DFT results

We ran DFT-r2SCAN on Se at the N position in Hf2Zr2CN [Cmmm, orthorhombic] (1 of 4 replaced) and found that its D(E) averaged from about 0.4 eV below to about 0.4 eV above E_F is 0.464 states/eV per atom.

We ran r²SCAN+rVV10 on Bi substituting for Te (site 1 of 2) in NbW3Se6Te2 [P3m1] (1 in 6) (remark: doubtful: the average over energy may be far from the value at the Fermi level itself, and can even change the other way) and found that its D(E) averaged from about 0.4 eV below to about 0.4 eV above E_F is 0.399 states/eV per atom.

When Co2PdNi5 [R3m] is calculated with DFT-r2SCAN, the D(E) averaged from about 0.4 eV below to about 0.4 eV above E_F is 1.090 states/eV per atom, the degree of spin polarisation around E_F is -73.18 % and the maximum site-projected spin moment is 1.976 Bohr magnetons.

We ran DFT (LDA) on a neutral Cr vacancy in TiCrN [P4/nmm] (24-atom cell) and found that its D(E) averaged from about 0.4 eV below to about 0.4 eV above E_F is 0.571 states/eV per atom, its total spin magnetic moment of the cell is 0.002 Bohr magnetons and its maximum site-projected spin moment is 0.000 Bohr magnetons.

When BaZn2Ga5 [Immm, orthorhombic] is calculated with WC, the D(E) averaged from about 0.4 eV below to about 0.4 eV above E_F is 0.277 states/eV per atom.

When a neutral missing Al atom in Mo2Al [P-3m1, trigonal] (supercell size: 27 atoms) is calculated with DFT-r2SCAN, the D(E) averaged from about 0.4 eV below to about 0.4 eV above E_F is 0.497 states/eV per atom.

When ordered Hf0.5Ti0.5Nb2Ga3 [C2/m, monoclinic] is calculated with DFT-HSE06, the D(E) averaged from about 0.4 eV below to about 0.4 eV above E_F is 0.353 states/eV per atom and the mixing enthalpy with respect to Cmmm TiNb2Ga3 and Cmmm HfNb2Ga3 is 7.818 meV atom⁻¹.

We ran r²SCAN+D3(BJ) on neutral Se on the S site (next to 1 Ta and 2 W) in TaW3S4Se4 [Pmm2, orthorhombic] (supercell size: 24 atoms) and found that its D(E) averaged from about 0.4 eV below to about 0.4 eV above E_F is 0.252 states/eV per atom.

We ran HSE06+D3(BJ) on HfSnSe2Te2 [P-3m1, trigonal] and found that its D(E) averaged from about 0.4 eV below to about 0.4 eV above E_F is 0.100 states/eV per atom.

We ran DFT-r2SCAN on Na substituting for Ag in φ-AgIn2 [I4/mcm] (12.5% Na) and found that its D(E) averaged from about 0.4 eV below to about 0.4 eV above E_F is 0.369 states/eV per atom.

When Mn at the Co position (next to 4 Co and 8 Ni) in WCo3Ni4 [I4/mmm, tetragonal] (1 of 12 replaced) is calculated with DFT-r2SCAN, the D(E) averaged from about 0.4 eV below to about 0.4 eV above E_F is 0.785 states/eV per atom, the degree of spin polarisation around E_F is -38.14 %, the total spin magnetic moment of the cell is 28.19 Bohr magnetons and the maximum site-projected spin moment is 3.753 Bohr magnetons.

We ran DFT (LDA) on the neutral Al self-interstitial in Sc2AgAl2 [P4/mbm, tetragonal] (supercell size: 30 atoms) and found that its D(E) averaged from about 0.4 eV below to about 0.4 eV above E_F is 0.647 states/eV per atom.

We ran DFT-r2SCAN on neutral C on the N site (site 2 of 3) in Zr8C3N4 [C2/m, monoclinic] (supercell size: 30 atoms) and found that its D(E) averaged from about 0.4 eV below to about 0.4 eV above E_F is 0.241 states/eV per atom.

When S at the Br position (next to 3 Mn) in MnFeBr4 [R-3m, rhombohedral] (1 of 16 replaced) is calculated with r²SCAN+rVV10 (remark: doubtful: the cells may be in different spin or electronic states, so their differences needn't come from the stated change), the D(E) averaged from about 0.4 eV below to about 0.4 eV above E_F is 0.401 states/eV per atom and the degree of spin polarisation around E_F is -27.23 %.

When Co substituting for Fe (site 4 of 4) in Fe15Ni [Pm-3m] (1 in 30) is calculated with DFT-r2SCAN, the D(E) averaged from about 0.4 eV below to about 0.4 eV above E_F is 0.610 states/eV per atom, the degree of spin polarisation around E_F is -53.86 %, the total spin magnetic moment of the cell is 80.61 Bohr magnetons and the maximum site-projected spin moment is 2.847 Bohr magnetons.

We ran DFT-PBEsol on a neutral Ag vacancy (site 1 of 2) in MgAg6Al [P4/mmm] (32-atom cell) and found that its D(E) averaged from about 0.4 eV below to about 0.4 eV above E_F is 0.297 states/eV per atom.

When neutral interstitial F in Sc2IrO6 [P42/mnm, tetragonal] (supercell size: 36 atoms) is calculated with DFT-r2SCAN, the D(E) averaged from about 0.4 eV below to about 0.4 eV above E_F is 0.560 states/eV per atom.

We ran DFT-r2SCAN on a neutral missing Ga atom (next to 8 Ga and 4 Sc) in ScHfGa6 [P4/mmm, tetragonal] (supercell size: 32 atoms) and found that its D(E) averaged from about 0.4 eV below to about 0.4 eV above E_F is 0.316 states/eV per atom.

We ran optB88-vdW on Y2Pt2Bi [P4/mbm, tetragonal] (remark: doubtful) and found that its D(E) averaged from about 0.4 eV below to about 0.4 eV above E_F is 0.427 states/eV per atom.

We ran AM05 on Pt at the Pd position in Ca3PdAg2 [P4/mmm, tetragonal] (1 of 4 replaced) and found that its D(E) averaged from about 0.4 eV below to about 0.4 eV above E_F is 0.553 states/eV per atom.

We ran DFT-HSE06 on B at the C position in CaFeCoC2 [I-4m2, tetragonal] (with 10% boron) and found that its D(E) averaged from about 0.4 eV below to about 0.4 eV above E_F is 0.211 states/eV per atom.

We ran DFT-HSE06 on Pt at the Ir position in L12 TaIr3 (1 of 24 replaced) and found that its D(E) averaged from about 0.4 eV below to about 0.4 eV above E_F is 0.224 states/eV per atom.

When a neutral missing Pt atom (site 1 of 4) in Ti2Pt9Ge [P4/mmm, tetragonal] (supercell size: 24 atoms) is calculated with SCAN (remark: doubtful: the average over energy may be far from the value at the Fermi level itself, and can even change the other way), the D(E) averaged from about 0.4 eV below to about 0.4 eV above E_F is 0.486 states/eV per atom.

When Hf2NbCN2 [I4mm, tetragonal] is calculated with DFT-PBEsol, the D(E) averaged from about 0.4 eV below to about 0.4 eV above E_F is 0.309 states/eV per atom.